Calculated properties

r2SCAN+rVV10 run on rock salt Al0.67Sc0.33N with Zn on 8.33% of the cation sites and Hf on 8.33% of the cation sites, stress-free, one quasi-random Al24Sc16Hf4Zn4N48 cell (remark: this method missed its lab check) finished: ΔE relative to wurtzite = 49.7 meV per formula unit
r2SCAN ΔSCF on r2SCAN+rVV10 geometries run on clean AlN(10-10) surface, surface Al atom (bonded to 3 N, and to I of the adsorbate; level with the adsorbate-free surface's top heavy atom) beside intact adsorbed SiH2I2, coverage 1.08 per nm² (remark: its lab check passed, but had no case like this; its calibration, in a metal, may not carry over; at best metastable, as a reacted form is lower) finished: Al 2p3/2 core-level binding energy (CLBE, from the surface's pre-adsorption vacuum level, aligned to one measured peak) = 77.96 eV
DD-RSH-CAM run on rhombohedral yttrium oxide fluoride, substitutional Nb on the Y site (NbY) finished: distance between Nb and its nearest neighbor O in the -2 charge state = 2.06 Å, niobium displacement from the lattice site in the -2 charge state = 0.86 Å, distance between Nb and its nearest neighbor O in the -3 charge state = 2.17 Å, niobium displacement from the lattice site in the -3 charge state = 0.90 Å, distance between Nb and its nearest neighbor O in the -4 charge state = 2.07 Å, niobium displacement from the lattice site in the -4 charge state = 0.76 Å
HSE06-D3(BJ)//r2SCAN+rVV10 run on clean m-ZrO2(-111), reaction Zr* + GeCl4(g) → [1 Ge in Zr's place]* + ZrCl4(g) at a top Zr atom (originally bonded to 6 O), 1.33 nm² cell (remark: not checked against measurements) finished: reaction energy of the conversion = 2.52 eV